According to DFT-PBEsol, Mo2RhNi (space group Pmmm, #47) has an energy of formation of -0.10 eV/atom.

According to AM05, LiSrP (space group P63/mmc, #194) (remark: doubtful: it includes the strain energy of another functional's geometry) has an energy of formation of -1.03 eV/atom.

According to r2SCAN+SOC, SrRuRhP2 (space group I-4m2, #119) (remark: doubtful: it includes the strain energy of another functional's geometry) has an energy of formation of -1.09 eV/atom.

At the DFT (LDA) level, GaB2P2Sb (space group P3m1, #156) (remark: doubtful: it includes the strain energy of another functional's geometry) shows an energy of formation of 0.05 eV/atom.

At the MACE-MPA-0 (machine-learned potential) level, Ti8AgAuGa6 (space group I4/mmm, #139) shows an energy of formation of -0.41 eV/atom.

According to PET-OMAD-S (machine-learned potential), SrCd2Ge2 (space group I4/mmm, #139) has an energy of formation of -0.34 eV/atom.

At the DFT-HSE06 level, Ni6BSn2 (space group Fm-3m, #225) (remark: doubtful: it includes the strain energy of another functional's geometry) shows an energy of formation of -0.24 eV/atom.

According to vdW-DF2, WTi3Mo2C6 (space group C2/m, #12) (remark: doubtful: it includes the strain energy of another functional's geometry) has an energy of formation of -0.43 eV/atom.

At the MS-PBEl level, Ga2SiTe (space group I-42d, #122) shows an energy of formation of -0.11 eV/atom.

According to DFT-r2SCAN, IrGa4Al (space group I4/mcm, #140) has an energy of formation of -0.35 eV/atom.

At the DFT-HSE06 level, Cd2Zn4S2Te3Se (space group C2) shows an energy of formation of -0.53 eV/atom.

At the r2SCAN+SOC level, LaPtRhGe2 (space group P4/nmm, #129) shows an energy of formation of -1.03 eV/atom.

According to DFT-PBEsol, MoAl4 (space group Cm, #8) has an energy of formation of -0.24 eV/atom.

According to DFT-PBEsol, SrMg2Au4Al (space group R-3m, #166) has an energy of formation of -0.57 eV/atom.

According to DFT-r2SCAN, MgPtNiAl (space group F-43m) has an energy of formation of -0.72 eV/atom.

At the PET-MAD-S 1.6 (machine-learned potential) level, NbV7W6 (space group Pm, #6) shows an energy of formation of -0.10 eV/atom.

According to PET-OMat-S (machine-learned potential), CeYRh2P2 (space group Pc) has an energy of formation of -1.27 eV/atom.

At the PET-OMAD-S (machine-learned potential) level, Ga2Sc3AlN4P2 (space group Cm) shows an energy of formation of -0.85 eV/atom.

According to r2SCAN+rVV10, Li4Sr4Bi3Sb (space group I4mm, #107) (remark: doubtful: it includes the strain energy of another functional's geometry) has an energy of formation of -1.02 eV/atom.

According to DFT-PBEsol, Mg2Hg2PbGe3As8 (space group C2, #5) has an energy of formation of -0.06 eV/atom.

At the DFT-HSE06 level, Ag2Cu3In (space group Cm, #8) (remark: doubtful: it includes the strain energy of another functional's geometry) shows an energy of formation of 0.03 eV/atom.

According to MACE-MPA-0 (machine-learned potential), ScTi2N2 (space group Immm, #71) has an energy of formation of -1.56 eV/atom.

At the DFT-HSE06 level, LaLuO3 (lanthanum lutetium oxide) (space group R-3, #148) shows an energy of formation of -3.61 eV/atom.

According to optB86b-vdW, Cs2Rb2OAt2 (space group I4/mmm, #139) (remark: doubtful: it includes the strain energy of another functional's geometry) has an energy of formation of -1.44 eV/atom.